CHC(ads) → CH(ads) + C(ads) on Ru(101̄5)
functional: RPBE//rev-vdW-DF2
activation energy from the adsorbed reactant: 1.32 eV